First-principles data

Formula & Space group & System & Theory & Remark & Result \\
\hline
δ′-NbN & - & - & r²SCAN+D3(BJ)-ATM & - & DOS within ~0.4 eV of EF 0.177 states/eV per atom \\
GeSi3C3Sn & P3m1 & - & LDA & - & DOS within ~0.4 eV of EF 0.128 states/eV per atom \\
InC & Fm-3m & - & PBEsol & - & DOS within ~0.4 eV of EF 0.501 states/eV per atom \\
Ag & Fm-3m & Li substituting for Ag, 12.5% Li & PBE+SOC & - & DOS within ~0.4 eV of EF 0.303 states/eV per atom \\
TiTa2NbC4 & R3m & neutral V_C defect (next to 6 Ta), 32 atoms/cell & PBE & - & DOS within ~0.4 eV of EF 0.333 states/eV per atom \\
Cu2FeGeS4 & I-42m & Nb_Ge defect, substituted fraction x = 1/4 & PBE & not the ground state & DOS within ~0.4 eV of EF 0.370 states/eV per atom; spin polarization around the Fermi energy -72.85 %; M_tot per cell 15 μ_B; highest spin moment of any atom 2.967 μ_B \\
Ta3Nb3S4O4 & Pm & - & PBEsol & - & DOS within ~0.4 eV of EF 0.378 states/eV per atom \\
LaB6 & Pm-3m & neutral B interstitial, 28-atom cell & r²SCAN+rVV10 & - & DOS within ~0.4 eV of EF 0.128 states/eV per atom \\
TaTi3Si4 & Pmmm & - & PBE & - & DOS within ~0.4 eV of EF 0.581 states/eV per atom \\
D019 WIr3 & P63/mmc & Re substituting for W, 1 in 6 & r²SCAN & - & DOS within ~0.4 eV of EF 0.599 states/eV per atom \\
TaCu & R-3m & neutral H_i defect, 32 atoms/cell & PBE & - & DOS within ~0.4 eV of EF 0.720 states/eV per atom \\
Rh2Al5 & P63/mmc & neutral Rh vacancy (9-fold site), 28-atom cell & PBEsol & - & DOS within ~0.4 eV of EF 0.221 states/eV per atom \\
Li4AgCuBi2 & R3m & - & vdW-DF-cx & - & DOS within ~0.4 eV of EF 0.077 states/eV per atom \\
Ti2NbAl9 & C2/m & neutral Nb-on-Ti antisite, 36-atom cell & vdW-DF-cx & - & DOS within ~0.4 eV of EF 0.326 states/eV per atom \\
AlB2-type ZrB2 & P6/mmm & - & r²SCAN & - & DOS within ~0.4 eV of EF 0.091 states/eV per atom \\
Sc5Ta5Ge6 & Pm & Bi_Ge defect (site 3 of 6), 16.7% Bi-doped & LDA & - & DOS within ~0.4 eV of EF 0.702 states/eV per atom \\
Ba2CaPbNb4O12 & Fmmm & - & PBEsol & - & DOS within ~0.4 eV of EF 0.280 states/eV per atom \\
Ta2PdSe6 & C2/m & neutral V_Se defect (site 3 of 3), 27 atoms/cell & rev-vdW-DF2 & - & DOS within ~0.4 eV of EF 0.327 states/eV per atom \\
NbWSe4 & P-6m2 & Sb substituting for W, 1 in 4 & PBE+D3(BJ) & - & DOS within ~0.4 eV of EF 0.535 states/eV per atom \\
Ti6SeS5 & P-6m2 & Te_S defect (site 2 of 3), 20% Te-doped & PBEsol & doubtful: the average over energy may be far from the value at the Fermi level itself, and can even change the other way & DOS within ~0.4 eV of EF 0.628 states/eV per atom \\
RhCuAl6 & P4/mmm & Ge_Al defect (next to 9 Al and 4 Rh), substituted fraction x = 1/24 & PBEsol & doubtful & DOS within ~0.4 eV of EF 0.406 states/eV per atom \\
ordered Hf0.5Ti0.5Se2 & P-3m1 & Cl_Se defect (next to 3 Hf), 6.25% Cl-doped & r²SCAN+D3(BJ) & - & DOS within ~0.4 eV of EF 0.343 states/eV per atom \\
Ga & Cmce & neutral B interstitial, 32-atom cell & PBE & - & DOS within ~0.4 eV of EF 0.308 states/eV per atom \\
VNb2TaO8 & Cmm2 & neutral O vacancy (site 4 of 4), 24-atom cell & r²SCAN & - & DOS within ~0.4 eV of EF 0.342 states/eV per atom; spin polarization around the Fermi energy 30.24 %; M_tot per cell 6.056 μ_B; highest spin moment of any atom 2.463 μ_B \\
Ba2NbSnO6 & P4/mmm & neutral V_Ba defect, 30 atoms/cell & optB88-vdW & doubtful & DOS within ~0.4 eV of EF 0.052 states/eV per atom \\
IrAl & P3m1 & Cd_Al defect (site 2 of 4), doped at 1 in 16, biaxially strained by -3% in the (0001) plane & TPSS & - & DOS within ~0.4 eV of EF 0.546 states/eV per atom \\
PtNiSi & P3m1 & neutral V_Ni defect (13-fold site), 24 atoms/cell & LDA & - & DOS within ~0.4 eV of EF 0.364 states/eV per atom \\
Pd2PtNi3Ge2Si & Pm & - & r²SCAN & - & DOS within ~0.4 eV of EF 0.255 states/eV per atom \\
W & - & Mo_W defect, 12.5% Mo-doped & LDA & - & DOS within ~0.4 eV of EF 0.523 states/eV per atom \\
Hf3Nb5C8 & Amm2 & - & PBE & doubtful & DOS within ~0.4 eV of EF 0.320 states/eV per atom \\
AuAgSb & P4/nmm & - & LDA & - & DOS within ~0.4 eV of EF 0.300 states/eV per atom \\
VSeS & P-6m2 & neutral v_Se defect (site 2 of 2), 36 atoms/cell & r²SCAN+rVV10 & - & DOS within ~0.4 eV of EF 0.278 states/eV per atom; spin polarization around the Fermi energy -6.87 %; M_tot per cell 13.19 μ_B; highest spin moment of any atom 1.587 μ_B \\